Relaxed structures from a DFT study of Co(CH2CHCH2)(CO)3 adsorbed on Co/Si-terminated CoSi(100) precovered with 2.6 N(CH3)2 per nm²

They can include metastable forms and reference structures, such as a clean host or a free molecule. Learned potentials proposed many of the starting structures, and made any amorphous part.

A slab (C14Co65H29N4O3Si64), relaxed in rev-vdW-DF2 with the first 64 atoms held:
179
Lattice="12.4992 0 0 0 12.4992 0 0 0 30" pbc="T T F"
Co 0 2.219 6
Co 6.25 2.219 6
Co 3.125 5.344 6
Co 9.374 5.344 6
Co 0 8.469 6
Co 6.25 8.469 6
Co 3.125 11.594 6
Co 9.374 11.594 6
Si 0.983 0 6.055
Si 7.232 0 6.055
Si 4.107 3.125 6.055
Si 10.357 3.125 6.055
Si 0.983 6.25 6.055
Si 7.232 6.25 6.055
Si 4.107 9.374 6.055
Si 10.357 9.374 6.055
Si 4.687 0.58 6.874
Si 10.937 0.58 6.874
Co 2.468 1.562 6.929
Co 8.718 1.562 6.929
Si 1.562 3.704 6.874
Si 7.812 3.704 6.874
Co 5.593 4.687 6.929
Co 11.842 4.687 6.929
Si 4.687 6.829 6.874
Si 10.937 6.829 6.874
Co 2.468 7.812 6.929
Co 8.718 7.812 6.929
Si 1.562 9.954 6.874
Si 7.812 9.954 6.874
Co 5.593 10.937 6.929
Co 11.842 10.937 6.929
Co 4.687 2.468 8.21
Co 10.937 2.468 8.21
Co 1.562 5.593 8.21
Co 7.812 5.593 8.21
Co 4.687 8.718 8.21
Co 10.937 8.718 8.21
Co 1.562 11.842 8.21
Co 7.812 11.842 8.21
Si 0.58 1.562 8.264
Si 6.829 1.562 8.264
Si 3.704 4.687 8.264
Si 9.954 4.687 8.264
Si 0.58 7.812 8.264
Si 6.829 7.812 8.264
Si 3.704 10.937 8.264
Si 9.954 10.937 8.264
Co 5.344 0 9.139
Co 11.594 0 9.139
Si 3.125 0.983 9.084
Si 9.374 0.983 9.084
Co 2.219 3.125 9.139
Co 8.469 3.125 9.139
Si 0 4.107 9.084
Si 6.25 4.107 9.084
Co 5.344 6.25 9.139
Co 11.594 6.25 9.139
Si 3.125 7.232 9.084
Si 9.374 7.232 9.084
Co 2.219 9.374 9.139
Co 8.469 9.374 9.139
Si 0 10.357 9.084
Si 6.25 10.357 9.084
Co 0.015 2.215 10.417
Co 6.256 2.217 10.426
Co 3.131 5.342 10.426
Co 9.389 5.34 10.418
Co 0.006 8.467 10.426
Co 6.264 8.465 10.418
Co 3.139 11.59 10.417
Co 9.381 11.592 10.426
Si 4.111 3.121 10.49
Si 10.356 3.116 10.491
Si 0.986 6.246 10.49
Si 7.231 6.241 10.491
Si 4.106 9.365 10.491
Si 10.361 9.371 10.49
Si 0.981 12.49 10.491
Si 7.236 12.495 10.49
Si 4.68 0.571 11.302
Si 10.959 0.557 11.309
Co 2.481 1.534 11.309
Co 8.743 1.53 11.346
Si 1.555 3.696 11.303
Si 7.835 3.682 11.308
Co 5.618 4.655 11.346
Co 11.855 4.659 11.31
Si 4.709 6.806 11.309
Si 10.93 6.821 11.303
Co 2.493 7.78 11.347
Co 8.731 7.784 11.31
Si 1.585 9.931 11.309
Si 7.805 9.946 11.303
Co 5.606 10.909 11.31
Co 11.868 10.905 11.347
Co 4.728 2.51 12.622
Co 10.969 2.46 12.592
Co 1.604 5.635 12.623
Co 7.844 5.586 12.593
Co 4.719 8.709 12.593
Co 10.978 8.76 12.622
Co 1.594 11.834 12.593
Co 7.854 11.886 12.624
Si 6.824 1.557 12.737
Si 3.699 4.682 12.737
Si 0.575 7.807 12.738
Si 9.949 10.932 12.736
Si 0.59 1.521 12.836
Si 9.965 4.646 12.836
Si 6.839 7.77 12.836
Si 3.715 10.895 12.836
Co 2.196 3.072 13.403
Co 11.57 6.197 13.404
Co 8.445 9.322 13.403
Co 5.32 12.447 13.402
Si 3.215 0.941 13.457
Co 8.441 3.069 13.48
Si 0.09 4.066 13.458
Co 5.316 6.194 13.482
Si 9.464 7.191 13.458
Co 2.192 9.319 13.482
Si 6.339 10.315 13.457
Co 11.566 12.444 13.483
Si 9.49 0.92 13.613
Si 6.365 4.044 13.611
Si 3.239 7.168 13.613
Si 0.115 10.292 13.613
N 8.841 1.811 15.111
N 5.715 4.929 15.11
N 2.591 8.056 15.11
N 11.962 11.18 15.108
H 6.966 0.827 15.297
H 3.829 3.963 15.295
H 0.701 7.095 15.303
H 10.086 10.196 15.293
H 10.761 2.652 15.431
H 7.633 5.774 15.431
H 4.513 8.893 15.431
H 1.381 12.024 15.434
C 7.732 1.303 15.928
C 4.607 4.419 15.927
C 1.479 7.557 15.93
C 10.852 10.67 15.925
C 9.862 2.39 16.004
C 6.736 5.505 16.004
C 3.613 8.634 16.003
C 0.481 11.759 16.004
H 0.083 0.171 16.483
H 7.265 2.132 16.487
H 9.467 3.304 16.481
H 4.154 5.244 16.505
H 6.338 6.413 16.49
H 1.027 8.389 16.496
H 3.219 9.549 16.479
H 10.385 11.502 16.482
H 4.969 3.648 16.635
H 1.838 6.794 16.648
H 11.216 9.916 16.647
H 8.098 0.549 16.651
H 10.136 1.668 16.797
H 7.015 4.777 16.791
H 3.884 7.912 16.797
H 0.755 11.036 16.796
O 11.292 7.437 18.101
C 11.496 6.934 19.12
H 9.296 5.38 19.678
O 1.2 3.957 20.099
C 0.437 4.786 20.341
H 10.224 4.038 20.535
C 9.978 5.099 20.482
Co 11.794 6.14 20.666
C 0.222 7.451 21.39
C 10.059 5.901 21.645
H 9.478 6.818 21.748
O 0.841 8.301 21.866
C 11.088 5.568 22.559
H 11.378 4.525 22.692
H 11.288 6.22 23.409

A slab (C14Co65H29N4O3Si64), relaxed in rev-vdW-DF2 with the first 64 atoms held:
179
Lattice="12.4992 0 0 0 12.4992 0 0 0 30" pbc="T T F"
Co 0 2.219 6
Co 6.25 2.219 6
Co 3.125 5.344 6
Co 9.374 5.344 6
Co 0 8.469 6
Co 6.25 8.469 6
Co 3.125 11.594 6
Co 9.374 11.594 6
Si 0.983 0 6.055
Si 7.232 0 6.055
Si 4.107 3.125 6.055
Si 10.357 3.125 6.055
Si 0.983 6.25 6.055
Si 7.232 6.25 6.055
Si 4.107 9.374 6.055
Si 10.357 9.374 6.055
Si 4.687 0.58 6.874
Si 10.937 0.58 6.874
Co 2.468 1.562 6.929
Co 8.718 1.562 6.929
Si 1.562 3.704 6.874
Si 7.812 3.704 6.874
Co 5.593 4.687 6.929
Co 11.842 4.687 6.929
Si 4.687 6.829 6.874
Si 10.937 6.829 6.874
Co 2.468 7.812 6.929
Co 8.718 7.812 6.929
Si 1.562 9.954 6.874
Si 7.812 9.954 6.874
Co 5.593 10.937 6.929
Co 11.842 10.937 6.929
Co 4.687 2.468 8.21
Co 10.937 2.468 8.21
Co 1.562 5.593 8.21
Co 7.812 5.593 8.21
Co 4.687 8.718 8.21
Co 10.937 8.718 8.21
Co 1.562 11.842 8.21
Co 7.812 11.842 8.21
Si 0.58 1.562 8.264
Si 6.829 1.562 8.264
Si 3.704 4.687 8.264
Si 9.954 4.687 8.264
Si 0.58 7.812 8.264
Si 6.829 7.812 8.264
Si 3.704 10.937 8.264
Si 9.954 10.937 8.264
Co 5.344 0 9.139
Co 11.594 0 9.139
Si 3.125 0.983 9.084
Si 9.374 0.983 9.084
Co 2.219 3.125 9.139
Co 8.469 3.125 9.139
Si 0 4.107 9.084
Si 6.25 4.107 9.084
Co 5.344 6.25 9.139
Co 11.594 6.25 9.139
Si 3.125 7.232 9.084
Si 9.374 7.232 9.084
Co 2.219 9.374 9.139
Co 8.469 9.374 9.139
Si 0 10.357 9.084
Si 6.25 10.357 9.084
Co 0.014 2.216 10.418
Co 6.256 2.218 10.426
Co 3.131 5.343 10.426
Co 9.389 5.34 10.418
Co 0.007 8.467 10.426
Co 6.264 8.466 10.417
Co 3.139 11.59 10.418
Co 9.381 11.592 10.426
Si 4.111 3.121 10.491
Si 10.356 3.116 10.491
Si 0.986 6.246 10.491
Si 7.231 6.241 10.491
Si 4.106 9.366 10.491
Si 10.36 9.371 10.491
Si 0.981 12.491 10.491
Si 7.235 12.496 10.49
Si 4.68 0.571 11.303
Si 10.96 0.557 11.309
Co 2.48 1.535 11.309
Co 8.743 1.53 11.347
Si 1.555 3.697 11.303
Si 7.835 3.681 11.31
Co 5.618 4.655 11.347
Co 11.854 4.66 11.31
Si 4.71 6.807 11.309
Si 10.93 6.821 11.303
Co 2.494 7.78 11.347
Co 8.73 7.784 11.309
Si 1.585 9.931 11.309
Si 7.805 9.945 11.303
Co 5.605 10.91 11.309
Co 11.868 10.905 11.347
Co 4.728 2.51 12.622
Co 10.968 2.461 12.593
Co 1.604 5.636 12.623
Co 7.843 5.585 12.593
Co 4.719 8.711 12.592
Co 10.978 8.759 12.622
Co 1.594 11.836 12.592
Co 7.853 11.884 12.621
Si 6.823 1.557 12.736
Si 3.699 4.683 12.736
Si 0.574 7.807 12.737
Si 9.948 10.932 12.736
Si 0.589 1.522 12.838
Si 9.963 4.645 12.838
Si 6.839 7.771 12.838
Si 3.714 10.896 12.838
Co 2.196 3.073 13.403
Co 11.57 6.197 13.403
Co 8.446 9.321 13.403
Co 5.32 12.446 13.404
Si 3.213 0.941 13.458
Co 8.439 3.067 13.484
Si 0.089 4.066 13.458
Co 5.316 6.194 13.482
Si 9.463 7.19 13.457
Co 2.192 9.319 13.481
Si 6.339 10.315 13.457
Co 11.566 12.443 13.482
Si 9.49 0.918 13.612
Si 6.365 4.044 13.611
Si 3.242 7.172 13.613
Si 0.116 10.294 13.611
N 8.835 1.796 15.11
N 5.714 4.927 15.109
N 2.595 8.059 15.112
N 11.965 11.177 15.11
H 6.96 0.805 15.292
H 3.835 3.948 15.293
H 0.718 7.077 15.298
H 10.085 10.2 15.293
H 10.741 2.668 15.436
H 7.624 5.79 15.432
H 4.502 8.934 15.431
H 1.376 12.042 15.433
C 7.729 1.274 15.925
C 4.607 4.414 15.925
C 1.489 7.545 15.93
C 10.858 10.664 15.926
C 9.851 2.375 16.008
C 6.733 5.504 16.005
C 3.613 8.642 16.005
C 0.486 11.753 16.006
H 0.079 0.149 16.507
H 7.264 2.096 16.498
H 9.44 3.268 16.51
H 4.146 5.239 16.496
H 6.327 6.403 16.502
H 1.027 8.372 16.498
H 3.204 9.537 16.505
H 10.399 11.491 16.496
H 8.097 0.511 16.636
H 4.972 3.65 16.639
H 1.856 6.785 16.645
H 11.222 9.9 16.639
H 10.146 1.641 16.783
H 7.024 4.772 16.783
H 3.911 7.909 16.781
H 0.779 11.018 16.782
O 5.773 11.267 18.011
C 5.616 11.36 19.15
H 7.531 9.778 20.373
C 3.645 11.676 20.844
O 2.498 11.794 20.819
Co 5.398 11.504 20.897
C 7.08 10.286 21.226
C 6.086 0.595 21.379
H 5.383 8.905 21.382
O 6.497 1.637 21.649
C 5.889 9.778 21.797
H 7.767 10.871 21.838
C 5.279 10.592 22.782
H 4.296 10.325 23.17
H 5.9 11.186 23.454
